1. In4GaAsSb4 (Imm2), -0.8% biaxial strain in the (001) plane: HSE06 calculated energy gap 0.2 eV
2. CaScAgTe₃ (Cmcm), fixed SrScAgTe₃ cell: r2SCAN calculated minimum direct energy gap 0.836 eV
3. Mo4AlRuN2 (P-6m2), -0.5% uniaxial strain along [11-20]: MACE-MPA-0 (machine-learned potential) average volume per atom 12 A^3/atom
4. cubic ordered PbHf$_{0.5}$Ti$_{0.5}$O$_{3}$ (#225): rSCAN electron effective mass 0.85 m₀
5. diantimony trisulfide (Sb$_{2}$S$_{3}$), 2D form, uniaxial ε = +0.8% along the shortest lattice translation: PBEsol ionization potential (IP) 5.4 eV
6. monoclinic RbSeO$_{2}$F (#11): PBEsol (remark: doubtful) electron effective mass 1.07 m₀
7. rhombohedral ordered SrIn$_{1.5}$Ga$_{0.5}$O$_{4}$ (#166): vdW-DF-cx calculated minimum direct energy gap 1.840 eV
8. rhombohedral Zr$_{2}$V$_{2}$C$_{3}$ (#160), lattice fixed to that of Ta$_{2}$V$_{2}$C$_{3}$: SCAN+rVV10 electronic DOS in a window of about ±0.2 eV centered on the Fermi energy 0.412 states/eV per atom
9. tetragonal MnAl$_{4}$ (#87): LDA (remark: doubtful: it relaxed to a cell whose proportions differ from the given one's by over 8%) electronic DOS in a window of about ±0.2 eV centered on the Fermi energy 0.345 states/eV per atom, maximum site-projected spin moment 0.000 Bohr magnetons
10. Na2AlH5 (P4/mmm), +2.4% biaxial strain in the (110) plane: HSE06 cell parameter a 5.355 Å, lattice constant c 3.476 Å, mass per unit volume 1.301 g/cc, mean nearest-neighbor separation 1.934 Å, min. H–1NN distance 1.723 Å, longest H bond length in the first coordination shell 1.740 Å
11. monoclinic Ni$_{3}$Au$_{3}$Sn$_{2}$ (#6): PBEsol average volume per atom 15 A^3/atom
12. Co3CuAl4 (Pmmm): PBEsol calculated energy gap 0.0 eV
13. trigonal PdNi$_{3}$Ge$_{2}$ (#156): optPBE-vdW calculated energy gap 0.0 eV
14. tetragonal Ti$_{2}$Ru$_{2}$CoCuAl$_{2}$ (#115), P$\bar{4}$m2-type order, 33% pairs of dissimilar atoms: SOGGA electronic DOS in a window of about ±0.4 eV centered on the Fermi energy 0.391 states/eV per atom
15. monoclinic MgCu$_{2}$SiSSe$_{3}$ (#8), +1.6% (001) biaxial strain: DD-r2SCANH calculated minimum direct energy gap 2.401 eV
16. orthorhombic GaAl$_{5}$As$_{6}$ (#25), under 2 GPa: PBEsol longest Al bond length in the first coordination shell 2.440 Å, change in cell volume -2.591 %
17. orthorhombic triiron boride (Fe$_{3}$B) (#62), (010) plane strained biaxially by +2%, remaining dimensions unchanged: PBEsol+DMFT largest lasting magnetic moment of any d shell in the paramagnetic regime 1.422 Bohr magnetons, largest instantaneous d-shell moment m$_{inst}$ 2.184 Bohr magnetons, mass enhancement m*/m 2.625
18. hexagonal trinickel carbide (Ni$_{3}$C) (#182): PBEsol average volume per atom 9 A^3/atom
19. trigonal zirconium(IV) telluride (ZrTe$_{2}$) (#164): PBEsol mass per unit volume 6.728 g/cc, mean nearest-neighbor separation 2.881 Å, cell parameter a 3.872 Å, lattice constant c 6.584 Å, mean distance between the zirconium site and the 6 closest atoms 2.881 Å; vs measured: density = 6.38 g/cm³, a = 3.95, c = 6.63 Å (octahedral, metal-rich sample)
20. monoclinic Li$_{2}$AgAsSeS$_{3}$ (#8): HSE06 calculated energy gap 2.2 eV
21. monoclinic Al$_{2}$Se$_{3}$S$_{2}$ (#8): LDA average volume per atom 22 A^3/atom
22. tetragonal Rb$_{2}$CaBr$_{2}$I$_{2}$ (#139), lattice fixed to that of Rb$_{2}$CaCl$_{2}$I$_{2}$: r2SCAN bulk modulus B$_{0}$ 24 GPa
23. rhombohedral B$_{2}$PAs (#160), -2.4% (10$\bar{1}$0) biaxial strain: PBEsol electron effective mass 0.31 m₀
24. cubic zinc selenogallate (ZnGa$_{2}$Se$_{4}$) (#227): SCAN hole eff. mass (directional harmonic avg.) 0.567 m₀
25. NbNiSi3 (Cmmm), +1.6% uniaxial strain along [001]: HISS calculated energy gap 0.0 eV
26. YCuAlGa (Cmc21): SCAN electronic DOS in a window of about ±0.2 eV centered on the Fermi energy 0.399 states/eV per atom
27. cubic Ba$_{2}$AlSbO$_{6}$ (#225): PBEsol lowest q = 0 optical phonon frequency ν$_{opt}$ (minus sign if imaginary) 136.9 1/cm, mean high-frequency relative permittivity 4.539, polarization-averaged long-wavelength refractive index 2.130, n$_{e}$ − n$_{o}$ 0.000
28. tetragonal Ag$_{3}$CuIn$_{4}$Te$_{8}$ (#81): B1WC calculated energy gap 0.9 eV
29. Ta2O5 (Pmmn), -1% uniaxial strain along [100]: PBEsol strain energy per atom 1.182 meV per atom, axial stress under uniaxial loading (tensile positive) -2.588 GPa
30. cubic CoSn (#221): r2SCAN mass per unit volume 9.566 g/cc, mean nearest-neighbor separation 2.716 Å, cell parameter a 3.136 Å, mean distance between the tin site and the 8 closest atoms 2.716 Å
31. tetragonal gadolinium oxide chloride (GdOCl) (#129), under uniaxial strain of -1.5% in the [001] direction: PBEsol maximum site-projected spin moment 6.781 Bohr magnetons, strain energy per atom 0.897 meV per atom, axial stress under uniaxial loading (tensile positive) -1.054 GPa
32. tetragonal Pb$_{2}$NiO$_{3}$F (#129): PBEsol+DMFT largest lasting magnetic moment of any d shell in the paramagnetic regime 0.800 Bohr magnetons, largest instantaneous d-shell moment m$_{inst}$ 1.441 Bohr magnetons, mass enhancement m*/m 2.650